Calculations on N6 Nb1 Ta1 Zr4 in #6 with r2SCAN yield a formation energy ΔE$_{cp}$ relative to the most competing phases of 53 meV/atom and a D(E$_F$) of 0.07 per eV per atom.

Calculations on B2 F3 O3 Sb1 in #2 with r2SCAN+rVV10 yield a formation energy ΔE$_{cp}$ relative to the most competing phases of 24 meV/atom.

Calculations on Ba5 Fe4 K1 Mg1 O19 Rb1 W2 in #186 with r2SCAN yield a formation energy ΔE$_{cp}$ relative to the most competing phases of 26 meV/atom.

Calculations on Sc7N in P-3m1 with r2SCAN yield a formation energy ΔE$_{cp}$ relative to the most competing phases of 12 meV/atom and a D(E$_F$) of 0.67 per eV per atom.

Calculations on CaAg2WS4 in P-1 with r2SCAN yield a formation energy ΔE$_{cp}$ relative to the most competing phases of 40 meV/atom.

With r2SCAN+U, we obtain for Fe2 Ni1 O4 in #24 a formation energy ΔE$_{cp}$ relative to the most competing phases of 20 meV/atom.

With r2SCAN, we obtain for Si3 V2 Zn1 in #5 a formation energy ΔE$_{cp}$ relative to the most competing phases of 59 meV/atom and a D(E$_F$) of 0.49 per eV per atom.

Calculations on Cu1 F7 Ni1 in #2 with r2SCAN yield a formation energy ΔE$_{cp}$ relative to the most competing phases of 52 meV/atom.

With r2SCAN+U, we obtain for Cr2 Ga1 Na1 O4 in #156 a formation energy ΔE$_{cp}$ relative to the most competing phases of 46 meV/atom.

Calculations on Al1 Fe1 Ir2 in #123 with r2SCAN (remark: with spin-orbit coupling) yield a formation energy ΔE$_{cp}$ relative to the most competing phases of 31 meV/atom.

With r2SCAN+U, we obtain for Al1 O4 V2 in #141 a formation energy ΔE$_{cp}$ relative to the most competing phases of -47 meV/atom.

With r2SCAN+rVV10, we obtain for Mg1 O3 Te1 in #148 a formation energy ΔE$_{cp}$ relative to the most competing phases of 25 meV/atom.